TiPdAl [P-62m, hexagonal] by PBEsol -> theoretical band gap E_g 0.00 eV
In₅AlP₄As₂ [P3m1, trigonal], with the lattice vectors of Ga₅AlP₄As₂ by LDA (remark: doubtful: the gap is so narrow that the bands may be crossed or inverted) -> theoretical band gap E_g 0.02 eV
Sr₂AsBr [R-3m, rhombohedral], biaxially strained by +3.6% in the (0001) plane by HSE06 -> theoretical band gap E_g 2.07 eV
AlIn3GeO8 [Cm], on the lattice of AlGa3GeO8 by r²SCAN -> theoretical band gap E_g 2.63 eV
Zr₄AgGa [I422, tetragonal], -2.4% strain applied along the [100] axis by HSE06 -> theoretical band gap E_g 0.00 eV
HfTaGe₄ [C2/m, monoclinic] by HSE06 -> theoretical band gap E_g 0.00 eV
ordered In₀.₅Al₀.₅N [P3m1, trigonal], pressure: 4 GPa by PBEsol+D3 -> theoretical band gap E_g 1.02 eV; vs experiment: In0.5Al0.5N (alloy, wurtzite, P63mc): optical gap 2.56 eV (film, sputtered on sapphire, degenerate n-type 10^20-10^21 cm-3, Burstein-Moss shifted)
CuAlS₂ [C2, monoclinic] by PBE0 -> theoretical band gap E_g 3.92 eV; vs experiment: CuAlS2 (chalcopyrite, I-42d): band gap 3.49 eV
Tl2S [P-3m1] by HSE06 -> theoretical band gap E_g 0.48 eV; vs experiment: Tl2S (R-3): band gap 1.0 eV (approximate)
TiAu₂ [I4/mmm, tetragonal] by HSE06 -> theoretical band gap E_g 0.00 eV
HfSnS₄ [P-3m1, trigonal], biaxially strained by +0.5% in the (0001) plane by r²SCAN+D3(BJ) -> theoretical band gap E_g 1.38 eV
orthorhombic LaYO₃, (001)-plane biaxial strain: +2.4%, cell clamped out of plane by mBEEF -> theoretical band gap E_g 4.73 eV